- gaseous GeF3Cl, name: chlorotrifluorogermane: binary-encounter-Bethe (BEB) theory on Hartree-Fock orbitals with an ωB97M-V threshold (remark: not checked against measurements) electron energy at which the ionization cross section peaks 100 eV
- adsorbed SiOCH(CH$_3$)$_2$ on Si–Ti-terminated C54-TiSi$_2$(131) (lattice constants ordered a < b < c): r²SCAN+rVV10//rev-vdW-DF2 (remark: the same calculation in rev-vdW-DF2 missed its lab check) formation energy referenced to gas-phase CH$_4$, H$_2$O, SiH$_4$ and H$_2$ 0.02 eV
- β-Si$_3$N$_4$ (space group P6$_3$/m, No. 176), rhenium-for-silicon substitution: HSE nearest-neighbour Re–N distance, charge state -1 1.89 Å, rhenium displacement from the lattice site in the -1 charge state 0.41 Å, nearest-neighbour Re–N distance, charge state -3 1.68 Å, rhenium displacement from the lattice site in the -3 charge state 0.84 Å, nearest-neighbour Re–N distance, charge state -4 1.78 Å, rhenium displacement from the lattice site in the -4 charge state 0.89 Å
- a-InGaO (In:Ga = 1:5), O atom (neighbours Ga at 1.84 Å (which has 4 O), Ga at 1.90 Å (5 O), Ga at 1.98 Å (6 O)), undefected host, quenched structure no. 1: r²SCAN (remark: not checked against measurements; a learned potential made the glass) O 1s XPS binding energy shift (initial-state approximation) referenced to the mean of all O sites in the defect-free film -0.20 eV